dielectric-dependent r²SCAN hybrid on r²SCAN geometries gives As on Si's site at the 30° Shockley partial in Si in Fd-3m (Burgers vector 1/6⟨112⟩, line along ⟨110⟩, glide plane (111), core structure: glide set, with its core atoms paired along the line, one defect per 15.4 Å of line) (remark: the same calculation in r2SCAN missed its lab check) a defect–dislocation binding energy for q = +1, positive for attraction of 0.12 eV.

HSE06 on r²SCAN geometries predicts that N-site P at a c-type TSD in gallium(III) nitride in P63mc, no. 186 (b = [0001], line direction [0001], lowest-energy core found, one defect every 10.4 Å along the line) (remark: the same calculation in r2SCAN missed its lab check in Si; the core shifts or is rebuilt, so it depends on the defects' spacing) has an E_b to the dislocation (E_b > 0 attractive), E_F at midgap, q_core = +2, q_bulk = 0 of 3.52 eV, a defect–dislocation binding energy for q = +1, positive for attraction of 4.84 eV and a defect–dislocation binding energy for q = 0, positive for attraction of 3.11 eV.

HSE06 on r²SCAN geometries gives Be on Ga's site at the As core of the 30° Shockley partial in GaAs in F-43m (Burgers vector 1/6⟨112⟩, line along ⟨110⟩, glide plane (111), core structure: glide set, with its core atoms paired along the line, one defect per 16.0 Å of line) (remark: the same calculation in r2SCAN missed its lab check in Si; includes the potential of a charged line, which depends on the cell) a defect–dislocation binding energy for q = -1, positive for attraction of 0.25 eV.

HSE06 on r²SCAN geometries gives interstitial C at the C core of the basal 30° Shockley partial in SiC in P63mc (4H polytype, Burgers vector 1/3⟨1-100⟩, line along ⟨11-20⟩, glide plane (0001), core structure: glide set, with its core atoms paired along the line, one defect per 12.3 Å of line) (remark: the same calculation in r2SCAN missed its lab check in Si; the core shifts or is rebuilt, so it depends on the defects' spacing) a defect–dislocation interaction energy, attraction counted as positive, Fermi energy 0.46 eV above the valence band edge of 4.10 eV and a defect–dislocation interaction energy, attraction counted as positive, Fermi energy 2.39 eV above the valence band edge of 4.82 eV.